DFT results

When Al₄Ni₃Ru₂W [P4mm] is calculated with PBEsol, the reflectance R at λ = 589 nm is 48.22 %, the n(589 nm) is 3.080, the optical constant k at λ = 589 nm is 2.674, the n(193 nm) is 1.680 and the optical constant k at λ = 193 nm is 2.155.
We ran PBEsol on NbRu3 [I4/mmm] (on the lattice of NbAl3) and found that its reflectance R at λ = 589 nm is 71.36 %, its n(589 nm) is 3.011, its optical constant k at λ = 589 nm is 5.095, its n(193 nm) is 0.770 and its optical constant k at λ = 193 nm is 2.505.
We ran PBEsol on MgCd2Zn2O5 [C2221] and found that its reflectance R at λ = 589 nm is 13.80 %, its n(589 nm) is 2.056, its optical constant k at λ = 589 nm is 0.448, its n(193 nm) is 2.000 and its optical constant k at λ = 193 nm is 0.621.
When VS₂ [Fmm2] is calculated with r2SCAN+D3(BJ), the reflectance R at λ = 589 nm is 42.22 %, the n(589 nm) is 3.924, the optical constant k at λ = 589 nm is 1.709, the n(193 nm) is 1.074 and the optical constant k at λ = 193 nm is 1.938.
Measurements on As2SSe2 (amorphous) at ambient pressure find a refractive index of 2.7 (at 1550 nm). We ran r2SCAN+D4 on As2SSe2 [C2/m] (at 1 GPa) and found that its reflectance R at λ = 589 nm is 47.38 %, its n(589 nm) is 4.714, its optical constant k at λ = 589 nm is 1.785, its n(193 nm) is 1.254 and its optical constant k at λ = 193 nm is 2.062.
We ran optPBE-vdW on HgCuAgSiSe₄ [I4̄] and found that its reflectance R at λ = 589 nm is 27.22 %, its n(589 nm) is 2.896, its optical constant k at λ = 589 nm is 0.859, its n(193 nm) is 1.984 and its optical constant k at λ = 193 nm is 1.675.
We ran LAK on BiRu₂O₆ [P3̄1m] (biaxially strained by +3% in the (0001) plane) and found that its reflectance R at λ = 589 nm is 19.06 %, its n(589 nm) is 2.179, its optical constant k at λ = 589 nm is 0.814, its n(193 nm) is 2.012 and its optical constant k at λ = 193 nm is 1.734.
We ran OFR2 on ordered In₀.₇₅Ga₀.₂₅Lu [P4/mmm] and found that its reflectance R at λ = 589 nm is 53.57 %, its n(589 nm) is 3.215, its optical constant k at λ = 589 nm is 3.151, its n(193 nm) is 1.151 and its optical constant k at λ = 193 nm is 2.197.
We ran r2SCAN+D3(BJ) on SbNO₂F₆ [Cmmm] and found that its reflectance R at λ = 589 nm is 4.736 %, its n(589 nm) is 1.556, its optical constant k at λ = 589 nm is 0.000, its n(193 nm) is 1.825 and its optical constant k at λ = 193 nm is 0.061.
When SnCdPb₂S₄ [Pmm2] is calculated with SCAN, the reflectance R at λ = 589 nm is 44.20 %, the n(589 nm) is 4.419, the optical constant k at λ = 589 nm is 1.520, the n(193 nm) is 1.075 and the optical constant k at λ = 193 nm is 1.687.
When Au₃FeF₇ [Cmmm] is calculated with r²SCAN, the reflectance R at λ = 589 nm is 8.716 %, the n(589 nm) is 1.829, the optical constant k at λ = 589 nm is 0.108 and the n(193 nm) is 1.696.
When Al₃NiRu₂ [P4/mmm] is calculated with PBEsol, the reflectance R at λ = 589 nm is 45.58 %, the n(589 nm) is 2.382, the optical constant k at λ = 589 nm is 2.464, the n(193 nm) is 2.462 and the optical constant k at λ = 193 nm is 1.582.
We ran r²SCAN on Ga₃InPSb₃ [Amm2] (biaxially strained by +3% in the (100) plane) and found that its reflectance R at λ = 589 nm is 40.36 %, its n(589 nm) is 4.014, its optical constant k at λ = 589 nm is 1.335, its n(193 nm) is 0.895 and its optical constant k at λ = 193 nm is 2.302.
In experiments on unstrained Lu2O3 (Ia-3), the refractive index is 1.9349 (at 589 nm). When Lu₂O₃ [Cmcm] (biaxially strained by -3% in the (010) plane) is calculated with PBEsol, the reflectance R at λ = 589 nm is 16.36 %, the n(589 nm) is 2.359, the optical constant k at λ = 589 nm is 0.000, the n(193 nm) is 2.713 and the optical constant k at λ = 193 nm is 0.787.
When Mn2Ir3Zn [P4/mmm] (on the lattice of W2Ir3Zn) is calculated with PBEsol, the reflectance R at λ = 589 nm is 64.70 %, the n(589 nm) is 3.240, the optical constant k at λ = 589 nm is 4.329, the n(193 nm) is 1.331 and the optical constant k at λ = 193 nm is 2.119.
When La2Ni4CuSi3 [P-4m2] (-1% biaxial strain in the (110) plane) is calculated with r²SCAN, the reflectance R at λ = 589 nm is 52.87 %, the n(589 nm) is 2.615, the optical constant k at λ = 589 nm is 3.021, the n(193 nm) is 1.609 and the optical constant k at λ = 193 nm is 1.943.
We ran HLE17 on H₆NiO₃F₃ [R3m] and found that its reflectance R at λ = 589 nm is 6.420 %, its n(589 nm) is 1.432, its optical constant k at λ = 589 nm is 0.454, its n(193 nm) is 1.111 and its optical constant k at λ = 193 nm is 0.035.
We ran TPSS on TiPdGe [Pnma] (-1.5% biaxial strain in the (100) plane) and found that its reflectance R at λ = 589 nm is 54.44 %, its n(589 nm) is 3.349, its optical constant k at λ = 589 nm is 3.239, its n(193 nm) is 1.588 and its optical constant k at λ = 193 nm is 2.021.
We ran PBEsol on SnCr₇ [Pm3̄] (cell parameters taken from Cr₇Ge) and found that its reflectance R at λ = 589 nm is 66.93 %, its n(589 nm) is 3.884, its optical constant k at λ = 589 nm is 4.809, its n(193 nm) is 1.108 and its optical constant k at λ = 193 nm is 2.514.
When TlSbF₈ [Amm2] is calculated with G0W0+BSE, the reflectance R at λ = 589 nm is 6.917 % and the n(589 nm) is 1.714.
When IrNb [Pmma] is calculated with PBEsol, the reflectance R at λ = 589 nm is 55.95 %, the optical constant k at λ = 589 nm is 3.396, the n(193 nm) is 1.270 and the optical constant k at λ = 193 nm is 2.636.
Measurements on MgSiO3 (clinoenstatite, P21/c) at ambient pressure find a refractive index of 1.654 (at 589 nm). When MgSiO3 post-perovskite [Cmcm] (at 4.5 GPa) is calculated with LAK, the reflectance R at λ = 589 nm is 7.156 %, the n(589 nm) is 1.730, the optical constant k at λ = 589 nm is 0.000, the n(193 nm) is 1.917 and the optical constant k at λ = 193 nm is 0.006.
We ran LAK on Co₄SrBaP₈ [P4/mmm] and found that its reflectance R at λ = 589 nm is 43.12 %, its n(589 nm) is 2.876, its optical constant k at λ = 589 nm is 2.281, its n(193 nm) is 2.111 and its optical constant k at λ = 193 nm is 1.706.
When NiCo₄Fe₄Re [P4mm] is calculated with r²SCAN, the reflectance R at λ = 589 nm is 58.77 %, the n(193 nm) is 0.969 and the optical constant k at λ = 193 nm is 1.849.
We ran PBEsol on CrV₂C₂ [Cmc2₁] (remark: doubtful: two programs disagree under PBEsol) and found that its reflectance R at λ = 589 nm is 54.16 % and its optical constant k at λ = 589 nm is 3.208.
We ran LAK on Ga₂B₂N₃As [P3m1] and found that its reflectance R at λ = 589 nm is 77.45 %, its n(589 nm) is 0.578, its optical constant k at λ = 589 nm is 2.787, its n(193 nm) is 1.444 and its optical constant k at λ = 193 nm is 1.689.
We ran PBEsol on L12 Pt₃Ti [Pm3̄m] (-2% [110] uniaxial strain) and found that its reflectance R at λ = 589 nm is 58.96 %, its n(589 nm) is 5.008, its optical constant k at λ = 589 nm is 3.566, its n(193 nm) is 1.225 and its optical constant k at λ = 193 nm is 1.781.
When Nb₃TiS₆Se₂ [R3̄m] is calculated with r²SCAN, the reflectance R at λ = 589 nm is 29.33 %, the n(589 nm) is 2.240, the optical constant k at λ = 589 nm is 1.477, the n(193 nm) is 1.763 and the optical constant k at λ = 193 nm is 1.932.
We ran r²SCAN on Co₂MnGe [Fm3̄m] (biaxially strained by +1.6% in the (001) plane) and found that its reflectance R at λ = 589 nm is 43.02 %, its n(193 nm) is 1.960 and its optical constant k at λ = 193 nm is 1.735.
We ran r²SCAN on Sr2GePtO6 [Fm-3m] and found that its reflectance R at λ = 589 nm is 18.48 %, its n(589 nm) is 2.486, its optical constant k at λ = 589 nm is 0.214, its n(193 nm) is 1.609 and its optical constant k at λ = 193 nm is 0.775.
When Bi₂Ga₅AsSb₂ [I4̄m2] is calculated with PBEsol, the reflectance R at λ = 589 nm is 41.20 %, the n(589 nm) is 3.663, the optical constant k at λ = 589 nm is 1.782, the n(193 nm) is 0.741 and the optical constant k at λ = 193 nm is 2.197.
When AgW₃O₈ [C2/m] (cell parameters taken from Cr₃AgO₈) is calculated with r²SCAN, the reflectance R at λ = 589 nm is 53.33 %, the n(589 nm) is 0.784, the optical constant k at λ = 589 nm is 1.880, the n(193 nm) is 1.895 and the optical constant k at λ = 193 nm is 1.058.